Within r²SCAN, a neutral N interstitial defect in hexagonal Re₄Hf₉O₃ [P6₃/mmc, #194] (32-atom supercell, referenced to the pure elements) (remark: doubtful: a label or description may not fit the structure that was computed) is found to have a ΔE_f of -3.84 eV.

Within LDA, substitutional Nb in hcp aluminum (dopant: Nb, 5.56%) (remark: doubtful: the k-mesh, or the interpolation on it, may be too coarse) is found to have an average DOS within approximately ±0.4 eV of the Fermi level of 0.427 states/eV per atom.

Within PBEsol, a substitutional Se impurity at the O site (site 3 of 3) in orthorhombic Ti₂LaKO₆ [Amm2, #38] (1-in-24 replacement) is found to have a cell parameter a of 8.117 angstrom, a b-axis lattice constant of 5.509 angstrom, a c-axis length of 5.524 angstrom, an average distance from the impurity site to the 2 nearest atoms of 2.396 angstrom and a ΔV_atom/V_atom of 4.940 %.

Te substituting for Bi in Cs2LiBi [Cmcm] (1 in 8) was studied in SevenNet-0+D3(BJ) (machine-learned potential), where its energy of substitution equals -1.77 eV.

Within r2SCAN+rVV10, a substitutional Mo impurity at the Hf site in cubic HfYBa₂O₆ [Fm-3m, #225] (1-in-4 replacement) is found to have an average DOS within approximately ±0.4 eV of the Fermi level of 0.539 states/eV per atom, a DOS spin polarization near E_F of -30.06 %, a M_tot per cell of 1.966 μB and a highest spin moment of any atom of 0.150 μB.

A neutral Cu interstitial defect in rhombohedral CrMn₂GeS₆ [R3, #146] (supercell size: 30 atoms) was studied in PBEsol+DMFT, where its maximum PM-phase persistent d-shell moment equals 4.210 μB and its maximum short-time (τ = 0) d-shell moment equals 4.291 μB.

A neutral Cu interstitial defect in cubic LuF₃ (lutetium trifluoride) [Pm-3m, #221] (32-atom supercell, Lu-rich conditions) was studied in HSE06, where its ΔE_f equals 3.36 eV.

Within PBEsol, triclinic Sn₃Ge₂Si₂ [P1, #1] is found to have a cell parameter a of 4.218 angstrom, a b-axis lattice constant of 9.420 angstrom and a c-axis length of 10.34 angstrom.

Within PBEsol, a neutral C-on-N antisite (site 5 of 5) in trigonal Mo₃Nb₃CN₅ [P3m1, #156] (48-atom supercell, referenced to the pure elements) is found to have a ΔE_f of 0.87 eV.

A neutral Ga-site vacancy in monoclinic GaBiO₃ [P2₁/c, #14] (40-atom supercell, referenced to the pure elements) was studied in PBEsol, where its ΔE_f equals 6.98 eV.

monoclinic Co₂Cs₄Se₃SF₂ [Cm, #8] was studied in r²SCAN, where its ΔH_f equals -1.34 eV per atom.

The (010) surface of InSeO3F [P-1] (12.4 Å film) was studied in r²SCAN (remark: doubtful: it includes the strain energy of another functional's geometry), where its surface energy γ equals 0.50 J m⁻².

Within r²SCAN, SrAuP [Cmc21] is found to have an electron band mass of 0.32 m0.

Within HSEsol, LaCo2GeN [Cmcm] is found to have a total magnetic moment per atom of 0.77 Bohr magnetons per atom.

A neutral Te-site vacancy in tetragonal SnHgAg₂Te₄ [I-42m, #121] (supercell size: 32 atoms) was studied in N12-SX, where its calculated widest DOS gap near the Fermi level E_F equals 0.592 eV and its calculated energy gap between occupied and unoccupied states equals 0.592 eV.

A 2D sheet of rhombohedral Mn₂SSe₂ [R-3m, #166] (2L) was studied in HSE06, where its average DOS within approximately ±0.2 eV of the Fermi level equals 0.207 states/eV per atom, its DOS spin polarization near E_F equals 100 % and its highest spin moment of any atom equals 4.247 μB.

InGa5AlSb7 [Cm] (close pair) was studied in PBEsol, where its pair interaction energy E_int (negative values indicate attraction) equals -0.015 eV.

H2HgNCl [Pmma] was studied in rVV10, where its calculated band-gap energy equals 2.28 eV.

Within MVS, pyrite-type palladium diselenide is found to have an average DOS within approximately ±0.4 eV of the Fermi level of 0.573 states/eV per atom.

Within DD-RSH-CAM, Al7P2As5 [Cm] is found to have a calculated widest DOS gap near the Fermi level E_F of 2.191 eV and a calculated energy gap between occupied and unoccupied states of 2.191 eV.

tetragonal AgZr₄Hf(110) [P4/mmm, #123] (t_film = 8.8 Å) was studied in r²SCAN, where its work function φ equals 3.83 eV.

Sn substituting for In (site 2 of 2) in In2PAs [Pmc21] (1 in 16) was studied in r²SCAN, where its cell parameter a equals 4.261 angstrom, its b-axis lattice constant equals 7.395 angstrom, its c-axis length equals 6.940 angstrom, its average distance from the impurity site to the 4 nearest atoms equals 2.623 angstrom and its ΔV_atom/V_atom equals 1.031 %.

Ag4BiSb3O4S4 [I4mm] was studied in OFR2 (remark: doubtful: it includes the strain energy of another functional's geometry), where its ΔH_f equals -0.63 eV per atom.

Within PET-OMat-S (machine-learned potential), a substitutional Sb impurity at the Pb site in tetragonal NbTiPb₂O₆ [P4/mmm, #123] (1-in-8 replacement) is found to have an energy of substitution of 1.57 eV.

Within r²SCAN, tetragonal U₂SbN₂(100) [I4/mmm, #139] (t_film = 5.7 Å) is found to have a total magnetic moment per atom of 0.77 Bohr magnetons per atom.

monoclinic ZrHfSi₄C₆ [Cm, #8] was studied in HSE06, where its ΔH_f equals -0.13 eV per atom.

Within HSE06, Al8P5As3 [Pm] is found to have a cell parameter a of 7.856 angstrom, a b-axis lattice constant of 3.927 angstrom, a c-axis length of 11.77 angstrom, a density of 2.890 g/cm^3, a mean nearest-neighbor separation of 2.386 angstrom and a lattice parameter β (conventional cell) of 109.5 degrees.

The (010) surface of Mg3ZnO4 [Cm] (4.9 Å film) was studied in HSE06, where its calculated band-gap energy equals 3.97 eV.

The (10-10) surface of CoAuCu4Sn6 [P-3m1] (3.5 Å film) was studied in r²SCAN (remark: doubtful), where its work function φ equals 4.45 eV.

Within PBEsol, a (001)-cut slab of Ag₄Au₃ (t ≈ 12 Å, outermost Ag atoms replaced with Pd) is found to have a work function φ of 4.99 eV.

Within r²SCAN, rhombohedral InRh₂Ba(11-20) [R-3m, #166] (t_film = 6.9 Å) is found to have a mean nearest-neighbor separation of 2.657 angstrom, a slab thickness d between the centres of the outermost atoms of 5.057 angstrom and a minimum interatomic distance of 2.467 angstrom.

Within mBEEF, I substituting for Te in CuSbTe [P213] (1 in 8) (remark: doubtful: it includes the strain energy of another functional's geometry) is found to have an energy of substitution of 0.61 eV.